First-principles data

## R-Nb2O5, -2% biaxial strain in the (010) plane
LAK results
m_e*: 0.62 m0
lab value: Nb2O5 (α): electron mass = 4 m_e (oxygen-deficient, n-type, Seebeck effect)

## C9H9ClO3 (space group No. 4), at 1 GPa
MS0 results
remark: doubtful
m_e*: 6.27 m0

## Sn3S2Se4 (space group No. 156)
PBEsol+D3(BJ) results
m_e*: 0.34 m0

## SrNiH6 (space group No. 166)
GGA-PBEsol results
m_e*: 0.39 m0

## BaSrZr2O6 (space group No. 44)
r2SCAN meta-GGA results
m_e*: 0.66 m0

## Ba2GaO3Br (space group No. 129)
r2SCAN meta-GGA results
m_e*: 0.37 m0

## Kr (space group No. 194), +1% uniaxial strain along [1-100]
r2SCAN+D3(BJ) results
m_e*: 0.47 m0
lab value: unstrained Kr (solid, Fm-3m): electron mass = 0.5 m_e (from Wannier series of methyl iodide impurity, impurity absorption spectra)

## InAl2As3 (space group Imm2), +2% uniaxial strain along [001]
DFT-LDA results
m_e*: 0.07 m0

## wurtz-kesterite Ag2ZnSiS4
GGA-PBEsol results
m_e*: 0.19 m0

## Ge6SSeTe4 (space group No. 164)
WC results
remark: doubtful: the gap is so narrow that the bands may be inverted
m_e*: 0.09 m0

## TiO2 (space group No. 180)
GGA-PBEsol results
m_e*: 1.15 m0
lab value: TiO2 (anatase, I41/amd): electron mass = 1 m_e (smallest effective mass, slightly oxygen-deficient)

## ZrSn2O6 (space group No. 162)
GGA-PBEsol results
m_e*: 0.37 m0

## AgNbO3 (space group No. 148)
GGA-PBEsol results
m_e*: 1.82 m0

## Sr2Ca2SiGe (space group No. 74), -3% biaxial strain in the (001) plane
r2SCAN meta-GGA results
m_e*: 0.47 m0

## Sr5N2SeS (space group No. 8)
r2SCAN meta-GGA results
m_e*: 0.30 m0

## LaLuV2O8 (space group No. 119), -2.4% biaxial strain in the (100) plane, other dimensions held
r2SCAN meta-GGA results
m_e*: 1.18 m0

## AgTlBr2Cl2 (space group No. 8)
DFT-LDA results
m_e*: 0.61 m0

## SnSSe (space group No. 24)
GLLB-SC results
m_e*: 0.34 m0

## Mn2P2O7 (space group P21/c)
PBEsol+U results
m_e*: 0.45 m0

## In2S3 (space group No. 167), +1.8% shear strain between [11-20] and [1-100]
GGA-PBEsol results
m_e*: 0.07 m0

## wurtzite GaP (space group No. 186), +3.38% shear strain between [1-100] and [11-20]
SCAN results
m_e*: 0.33 m0
lab value: GaP (F-43m): electron mass = 0.25 m_e (n-type, cyclotron mass, B along [100], pulsed-field cyclotron resonance)

## Na3SeO4F (space group I4/mcm)
r2SCAN meta-GGA results
m_e*: 0.62 m0

## Ge2Bi2S2Te3 (space group R3m), +1.6% biaxial strain in the (0001) plane, other dimensions held
r2SCAN+rVV10 results
m_e*: 0.24 m0

## BaSrHf2O6 (space group No. 123)
r2SCAN meta-GGA results
m_e*: 0.48 m0

## Al2SSe2 (space group No. 109)
GGA-PBEsol results
m_e*: 0.38 m0

## Rb2Pt3S4 (space group No. 69), -3% biaxial strain in the (001) plane
GGA-PBEsol results
remark: doubtful
m_e*: 0.82 m0

## Be2Zn3Te5 (space group R3m)
mTASK results
m_e*: 0.29 m0

## AgAu3In4O8 (space group No. 44)
mBJ results
m_e*: 0.47 m0

## 3R-MoSe2, -1% uniaxial strain along [0001]
GFN1-xTB (tight binding) results
remark: doubtful: it relaxed to a cell whose proportions differ from the given one's by over 8%
m_e*: 0.93 m0
lab value: MoSe2 (P63/mmc): electron mass = 0.8 m_e (monolayer)

## In2Si2O7 (space group No. 227), +2% biaxial strain in the (001) plane
GAM results
m_e*: 0.26 m0

## Bi4S2TeSeCl4 (space group Cm)
DFT-LDA results
m_e*: 0.51 m0

## Na4GaCl5 (space group No. 12), +2% biaxial strain in the (001) plane, other dimensions held
r2SCAN meta-GGA results
m_e*: 1.54 m0